Crystal & Symmetry & Functional & Static dielectric constant \\
\hline
brownmillerite Sr$_2$Fe$_2$O$_5$ & Ima2, No. 46 & r²SCAN+U, with HSE06's ε∞ & 18 \\
Gd6WO12 & R-3 & r²SCAN, with HSE06's ε∞ & 24 \\